Calculated properties

Within r2SCAN+rVV10, NF3 precursor or reactant on an unpassivated monoclinic ZrO2(-111) surface (coverage 0.75 per nm², reacted: split into NO (with O from the surface, unbound) and 3 × F (on Zr), 3 F-N bonds opened) (remark: not checked against measurements; other products may be lower) is found to have a reactive adsorption energy from the gas (negative if exothermic) of -6.00 eV.
Within r2SCAN+rVV10, Cl2 adsorbed on bare NiSi(010), in the setting Pnma, whose b is the shortest axis (coverage 0.89 per nm², reacted: split into 2 × Cl (on Si), 1 Cl-Cl bond opened) (remark: not checked against measurements; the thin slab distorts; the surface is metastable, as it has a lower form) is found to have a reactive adsorption energy from the gas (negative if exothermic) of -5.19 eV.
trimethylsiloxy-functionalized α-cristobalite SiO2(101) (2.4 OSiMe3 and 2.4 OH per nm²) with adsorbed F2 (coverage 0.61 per nm², reacted: split into F (on Si) and CH3F (with CH3 from the surface, unbound), 1 F-F bond opened) was studied in RPBE-D3//r2SCAN+rVV10 (remark: not checked against measurements; one of several forms of this termination; other products may be lower), where its reactive adsorption energy from the gas (negative if exothermic) equals -6.17 eV.
Within HSE06-D3//r2SCAN+rVV10, dimethylaluminium chloride adsorbed on Si(100)-(2×1) terminated by one Cl on each dimer atom (coverage 0.85 per nm², reacted: split into AlCH3Cl2 (with Cl from the surface, unbound) and CH3 (on Si), 1 Al-C bond opened) (remark: not checked against measurements; counts from the monomer, though the vapour can be largely dimers; other products may be lower) is found to have a reactive adsorption energy from the gas (negative if exothermic) of -1.27 eV.
TiCl4 adsorbed on fluorinated α-Al2O3(1-102) with 8.2 terminal F and 8.2 bridging F per nm² (coverage 0.82 per nm², reacted: split into TiCl3 (on F) and Cl (on Al), 1 Ti-Cl bond opened) was studied in r2SCAN+rVV10 (remark: not checked against measurements; the surface is metastable, as it has a lower form; other products may be lower), where its reactive adsorption energy from the gas (negative if exothermic) equals -2.42 eV.
SiMe2Cl2 adsorbed on bare RuAl(110) (coverage 1.00 per nm², reacted: split into SiC2H6 (on Ru) and 2 × Cl (on Al and Ru), 2 Si-Cl bonds opened) was studied in r2SCAN+rVV10 (remark: this method missed its lab check; other products may be lower), where its reactive adsorption energy from the gas (negative if exothermic) equals -2.71 eV.
Rh(111) with adsorbed SiCl2 and no other surface species or termination layer (coverage 1.01 per nm², reacted: split into SiCl (on Rh) and Cl (on Rh), 1 Si-Cl bond opened) was studied in r2SCAN+rVV10 (remark: this method missed its lab check; other products may be lower), where its reactive adsorption energy from the gas (negative if exothermic) equals -4.59 eV.
Within RPBE-D3//r2SCAN+rVV10, NF3 adsorbed on fluorinated monoclinic HfO2(001), with 7.6 bridging F per nm² (coverage 0.95 per nm², reacted: split into NO (with O from the surface, unbound) and 3 × F (on Hf), 3 F-N bonds opened) (remark: not checked against measurements; one of several forms of this termination; the surface is metastable, as it has a lower form; other products may be lower) is found to have a reactive adsorption energy from the gas (negative if exothermic) of -4.33 eV.
PhSH adsorbed on bare β-Mo2N(001) (coverage 0.69 per nm², reacted: split into C6H5S (on Mo) and H (on Mo), 1 S-H bond opened) was studied in rev-vdW-DF2 (remark: the same calculation in r2SCAN+rVV10 missed its lab check; the surface is metastable, as it has a lower form; other products may be lower), where its reactive adsorption energy from the gas (negative if exothermic) equals -4.16 eV.
TiCl4 on p(2×1)-O/Mo(110), 0.5 ML O in threefold hollows (coverage 0.89 per nm², reacted: split into TiCl2 (on Mo and O) and 2 × Cl (on Mo), 2 Ti-Cl bonds opened) was studied in vdW-DF2 (remark: not checked against measurements; other products may be lower), where its reactive adsorption energy from the gas (negative if exothermic) equals -1.77 eV.
Within r2SCAN+rVV10, GaEt3 adsorbed on bare Pt(111) (coverage 0.94 per nm², reacted: split into GaC2H5 (on Pt) and 2 × C2H5 (on Pt), 2 Ga-C bonds opened) (remark: this method missed its lab check; other products may be lower) is found to have a reactive adsorption energy from the gas (negative if exothermic) of -4.52 eV.
AlHMe2 adsorbed on bare CoSi2(111), ending in a Si-Co-Si trilayer (coverage 0.91 per nm², reacted: split into AlCH3 (on Co and Si), H (on Co and Si) and CH3 (on Si), 1 Al-H and 1 Al-C bonds opened) was studied in rev-vdW-DF2 (remark: not checked against measurements; counts from the monomer, though the vapour can be largely dimers; other products may be lower), where its reactive adsorption energy from the gas (negative if exothermic) equals -3.03 eV.
SiCl4 adsorbed on GaAs(110) with one OH on each top Ga and one H on each top As (coverage 0.74 per nm², reacted: split into SiOHCl3 (with OH from the surface, unbound) and Cl (on Ga), 1 Si-Cl bond opened) was studied in rev-vdW-DF2//r2SCAN+rVV10 (remark: not checked against measurements; the surface is metastable, as it has a lower form; other products may be lower), where its reactive adsorption energy from the gas (negative if exothermic) equals -1.75 eV.
the HF + bare rutile SnO2(110) system (coverage 0.78 per nm², reacted: split into F (on Sn) and H (on O), 1 F-H bond opened) was studied in HSE06-D3//r2SCAN+rVV10 (remark: not checked against measurements; depends on the slab's thickness), where its reactive adsorption energy from the gas (negative if exothermic) equals -2.17 eV.
Within vdW-DF2, (CH3)3SiCl adsorbed on bare Ta(110) (coverage 0.81 per nm², reacted: split into SiC3H9 (on Ta) and Cl (on Ta), 1 Si-Cl bond opened) (remark: the same calculation in r2SCAN+rVV10 missed its lab check; other products may be lower) is found to have a reactive adsorption energy from the gas (negative if exothermic) of -1.59 eV.
Within vdW-DF2, SiMe2(NMe2)2 adsorbed on Co(0001), with a full layer of H in fcc hollows (coverage 1.19 per nm², reacted: SiC6H19N2 (with H from the surface, unbound)) (remark: not checked against measurements; other products may be lower) is found to have a reactive adsorption energy from the gas (negative if exothermic) of -0.53 eV.
1,3-dimethylimidazol-2-ylidene adsorbed on hydroxylated anatase TiO2(001), with 4.7 terminal OH per nm² (coverage 0.78 per nm², reacted: C5H9N2 (with H from the surface, unbound)) was studied in HSE06-D3//r2SCAN+rVV10 (remark: not checked against measurements; the real surface's reconstruction is left out; other products may be lower), where its reactive adsorption energy from the gas (negative if exothermic) equals -2.28 eV.
Within rev-vdW-DF2//r2SCAN+rVV10, XeF2/fluorinated w-ZnO(10-10) (11.9 F nm⁻²) (coverage 0.75 per nm², reacted: split into XeF (on O) and F (on Zn), 1 Xe-F bond opened) (remark: not checked against measurements; the surface is metastable, as it has a lower form; other products may be lower) is found to have a reactive adsorption energy from the gas (negative if exothermic) of -0.89 eV.
Within rev-vdW-DF2, F(ads) on H-precovered Ru(0001) (fcc-site H, θ_H = 1 ML) (coverage 0.99 per nm², reacted: HF (with H from the surface, unbound)) (remark: not checked against measurements; other products may be lower) is found to have a reactive adsorption energy from the gas (negative if exothermic) of -3.59 eV.
Within ωB97M-V//r2SCAN+rVV10, H2O2 adsorbed on bare AlN(10-10) (coverage 1.08 per nm², reacted: split into O2 (on Al) and 2 × H (on N), 2 O-H bonds opened) (remark: not checked against measurements; other products may be lower) is found to have a reactive adsorption energy from the gas (negative if exothermic) of -4.32 eV.
Cu(100) with adsorbed O3 and no other surface species or termination layer (coverage 0.99 per nm², reacted: split into O (on Cu) and O2 (on Cu), 1 O-O bond opened) was studied in r2SCAN+rVV10 (remark: this method missed its lab check; other products may be lower), where its reactive adsorption energy from the gas (negative if exothermic) equals -5.79 eV.
HBr adsorbed on bare TiN(100) (coverage 0.86 per nm², reacted: split into Br (on Ti) and H (on Ti), 1 Br-H bond opened) was studied in rev-vdW-DF2 (remark: the same calculation in r2SCAN+rVV10 missed its lab check; other products may be lower), where its reactive adsorption energy from the gas (negative if exothermic) equals -1.48 eV.
(benzene)(1,3-cyclohexadiene)ruthenium adsorbed on W(110), with half a layer of O in threefold hollows (2×1) (coverage 0.88 per nm², reacted: split into RuC6H8 (on O and W) and C6H6 (unbound), 6 Ru-C bonds opened) was studied in rev-vdW-DF2 (remark: not checked against measurements; other products may be lower), where its reactive adsorption energy from the gas (negative if exothermic) equals -2.21 eV.
Zr(NEtMe)4 adsorbed on amorphous InGaZnO4 with 6.9 OH per nm² (coverage 0.43 per nm², reacted: ZrC12H33N4 (with H from the surface, on Ga and O)) was studied in ωB97M-V//r2SCAN+rVV10 (remark: not checked against measurements; one small patch, and a learned potential made the glass; the surface is metastable, as it has a lower form; other products may be lower), where its reactive adsorption energy from the gas (negative if exothermic) equals -3.95 eV.